1. Ca2Au2Ga3 (space group C2/m, monoclinic): r2SCAN bulk modulus 70 GPa
2. Mg5Ni3O8 (space group R-3m, rhombohedral): r2SCAN+U bulk modulus 183 GPa
3. AgFeSi2O6 (space group C2/c): r2SCAN+U bulk modulus 135 GPa
4. LaRuSbO (space group P4/nmm, tetragonal): r2SCAN bulk modulus 89 GPa
5. CsCa(NO2)3 (space group R3, rhombohedral): r2SCAN bulk modulus 29 GPa
6. NiAsO4 (space group I4_1md, tetragonal): r2SCAN+U bulk modulus 190 GPa
7. Zr2NiRu (space group P4/mmm, tetragonal): r2SCAN bulk modulus 162 GPa
8. BaAu3Ga4 (space group P4/mmm): r2SCAN bulk modulus 73 GPa
9. TaVAl2 (space group P4/mmm, tetragonal): r2SCAN bulk modulus 152 GPa
10. LiMgInMo3O12 (space group P-1, triclinic): r2SCAN bulk modulus 66 GPa
11. In2SnO5 (space group Cmcm, orthorhombic): r2SCAN bulk modulus 161 GPa
12. Ta3AlB4 (space group Pmmm): r2SCAN bulk modulus 257 GPa
13. RbVO2(SO4) (space group P212121): r2SCAN bulk modulus 27 GPa
14. SrRhSi2 (space group P2_1/m, monoclinic): r2SCAN bulk modulus 102 GPa
15. C11H9CuN2O6P (space group P-1, triclinic): r2SCAN+rVV10 bulk modulus 18 GPa
16. TlBaPS4 (space group P2_1/m, monoclinic): r2SCAN+rVV10 bulk modulus 22 GPa
17. ScTaCoRu (space group P4mm, tetragonal): r2SCAN bulk modulus 166 GPa
18. Fe3InSn2 (space group P6/mmm, hexagonal): r2SCAN bulk modulus 98 GPa
19. BaAu2Zn (space group R-3m, rhombohedral): r2SCAN bulk modulus 57 GPa
20. Fe2IrPd2Pt2 (space group C2/m, monoclinic): r2SCAN bulk modulus 219 GPa
21. Nb2Pd (space group Fmmm, orthorhombic): r2SCAN bulk modulus 193 GPa
22. Sr4IrAu (space group P4/mmm, tetragonal): r2SCAN bulk modulus 35 GPa
23. ZrFe3Ge2 (space group P6_3/mmc, hexagonal): r2SCAN bulk modulus 134 GPa
24. SrAg3Ni4O12 (space group Im-3, cubic): r2SCAN+U bulk modulus 173 GPa